Compound  Space group  Functional  Result
VMoPd  No. 129  DFT-r2SCAN  fractional change in magnetic moment per fractional change in volume 16.3; bulk modulus B 216 GPa
YbNb(BO₃)₂  No. 148  DFT-r2SCAN  average volume per atom 11.1 Å³ per atom
K2PbCr2O8  R-3m  DFT-HSE06  calculated bandgap energy 3.63 eV
HoCoIn₅  No. 123  DFT-r2SCAN  partial DOS of Ho 5d states at E_F per eV and Ho atom 0.36; partial DOS of Co 3d states at E_F per eV and Co atom 0.68; partial DOS of In 5s states at E_F per eV and In atom 0.034; partial DOS of In 5p states at E_F per eV and In atom 0.18
Ti₂V₂Pd  No. 139  DFT-r2SCAN  C11 247 GPa; C12 124 GPa; C13 129 GPa; C33 246 GPa; C44 51.6 GPa; C66 65.8 GPa
Cs2SiTeSeS  C2/m  r2SCAN+rVV10  principal EFG component V_zz at the S site -12.7 ×10²¹ V/m²; asymmetry parameter η of the S EFG tensor 0.53; magnitude of the S quadrupole coupling constant 21.3 MHz; max. NQR freq. (S) 11.1 MHz
V(SO4)2  P1  r2SCAN+U  electron occupation of the 3d subshell per vanadium atom 2.9; mean energy of the filled vanadium 3d states measured from the valence band edge -3.55 eV; electron occupation of the 3p subshell per sulfur atom 1.2; mean energy of the filled sulfur 3p states measured from the valence band edge -6.73 eV; electron occupation of the 2p subshell per oxygen atom 4.8; mean energy of the filled oxygen 2p states measured from the valence band edge -3.61 eV
Rb2Mn3S4  Ibam  r2SCAN+rVV10  effective mass of electrons 5.20 m0